First-principles data

the reaction Zr(cyclo[CCHCHCHCH])CpCl2* → ZrCpCl2* + cyclo[CCHCHCHCH]* on Si-terminated ZrSi2(021) (axes c < a < b)
functional: harmonic transition-state theory on optB88-vdW//rev-vdW-DF2
remark: the same calculation in rev-vdW-DF2 missed its lab check on barriers; the saddle has no imaginary mode on a rigid slab; the barrier may be too low, as DFT didn't follow the whole path; DFT didn't follow the whole path
log10 k_fwd (s⁻¹) at 200 °C: -1.5
log10 k_fwd (s⁻¹) at 300 °C: 1.1
log10 k_fwd (s⁻¹) at 400 °C: 2.9
lg(k_rev/s⁻¹) at 300 °C, site-normalised, unit coverages: -2.4

MoO2* → MoO* + O* on Si-terminated tetragonal MoSi2(112) with 16.9 preadsorbed Si atoms/nm², supercell area of 1.24 nm²
functional: harmonic transition-state theory on optB88-vdW//rev-vdW-DF2
remark: the same calculation in rev-vdW-DF2 missed its lab check on clean surfaces' barriers; the surface itself rearranges; the layer rearranges into a lower form than its reference; the layer has a lower arrangement that the search missed; the barrier may be far too high, as the path may not begin at the reactant's lowest pose; the saddle has no imaginary mode on a rigid slab; counts from the reactant's rearranged layer
log10 k_fwd (s⁻¹) at 200 °C: 9.1
log10 k_fwd (s⁻¹) at 300 °C: 9.8
log10 k_fwd (s⁻¹) at 400 °C: 10.2
lg(k_rev/s⁻¹) at 300 °C, site-normalised, unit coverages: 9.8

reaction C2H2* → 2 CH* on Ru/Si-terminated CsCl-type RuSi(110) precovered with 14.4 Si per nm², supercell area of 0.97 nm²
functional: harmonic transition-state theory on rev-vdW-DF2
remark: this method missed its lab check on clean surfaces' barriers; the surface itself rearranges; an adsorbed state may be short-lived; the barrier may be too high, as the path starts above the reactants' lowest state
log10 k_fwd (s⁻¹) at 200 °C: -6.1
log10 k_fwd (s⁻¹) at 300 °C: -2.7
log10 k_fwd (s⁻¹) at 400 °C: -0.2
lg(k_rev/s⁻¹) at 300 °C, site-normalised, unit coverages: -12.1

the reaction CH3OH* → CH2OH* + H* on Mo(110) precovered with 1.7 C6H6 per nm², 1.75 nm² cell
functional: harmonic transition-state theory on r2SCAN+rVV10//rev-vdW-DF2
remark: the same calculation in rev-vdW-DF2 missed its lab check on clean surfaces' barriers
log10 k_fwd (s⁻¹) at 200 °C: 6.5
log10 k_fwd (s⁻¹) at 300 °C: 7.5
log10 k_fwd (s⁻¹) at 400 °C: 8.2
lg(k_rev/s⁻¹) at 300 °C, site-normalised, unit coverages: 0.9

decomposition of SiH2Cl2* to SiH2Cl* + Cl* over silicon-terminated NiSi2(111) with preadsorbed nickel (15.6 atoms/nm²), supercell area of 1.15 nm²
functional: harmonic transition-state theory on RPBE//rev-vdW-DF2
remark: an adsorbed state may be short-lived; it may split as it lands
log10 k_fwd (s⁻¹) at 200 °C: 8.3
log10 k_fwd (s⁻¹) at 300 °C: 9.0
log10 k_fwd (s⁻¹) at 400 °C: 9.5

fragmentation of adsorbed AlH(CH2CHCH2) into AlH and CH2CHCH2 adspecies on Al-terminated NiAl(100)
functional: harmonic transition-state theory on optB88-vdW//rev-vdW-DF2
remark: the same calculation in rev-vdW-DF2 missed its lab check on barriers; no saddle, as the path falls straight to the products
log10 k_fwd (s⁻¹) at 200 °C: 12.1
log10 k_fwd (s⁻¹) at 300 °C: 12.3
log10 k_fwd (s⁻¹) at 400 °C: 12.3
lg(k_rev/s⁻¹) at 300 °C, site-normalised, unit coverages: 5.0

reaction Ru(C6H6)(chd)* + O* → Ru(C6H6)* + cyclo[CH(O)CH2CH2CHCHCH]* on Ru(10-11), chd: 1,3-cyclohexadiene
functional: harmonic transition-state theory on rev-vdW-DF2
remark: this method missed its lab check on barriers; the path may rise further; only an estimate, as no saddle converged
log₁₀(k1/s⁻¹), forward step, per site with θ = 1 for each adsorbed reactant, T = 200 °C: -1.6
log₁₀(k1/s⁻¹), forward step, per site with θ = 1 for each adsorbed reactant, T = 300 °C: 1.0
log₁₀(k1/s⁻¹), forward step, per site with θ = 1 for each adsorbed reactant, T = 400 °C: 2.9

ligand-loss step in which adsorbed Al(N(CH3)2)(EtCp) sheds its N(CH3)2 ligand, which stays adsorbed, leaving Al(EtCp)*, on the RuAl(110) surface terminated by both Al and Ru
functional: harmonic transition-state theory on r2SCAN+rVV10//rev-vdW-DF2
remark: the same calculation in rev-vdW-DF2 missed its lab check on barriers; an adsorbate's ring lies on the surface, and has nearly left its metal; the slab's lower magnetic state isn't used
log10 k_fwd (s⁻¹) at 200 °C: 4.7
log10 k_fwd (s⁻¹) at 300 °C: 6.3
log10 k_fwd (s⁻¹) at 400 °C: 7.4